AlCl3 in the solid state, layered solid with C2/m symmetry and 2 formula units per primitive unit cell by PBE0-D4//rev-vdW-DF2 (remark: the same calculation in rev-vdW-DF2 missed its lab check on differences between like compounds; melting and decomposition are ignored) → log₁₀[p_vap(25 °C)/Pa] -5.0, log₁₀[p_vap(100 °C)/Pa] -0.3, log₁₀[p_vap(150 °C)/Pa] 1.9, log₁₀[p_vap(200 °C)/Pa] 3.6, temperature giving 1 Torr saturation vapor pressure over the solid 429 K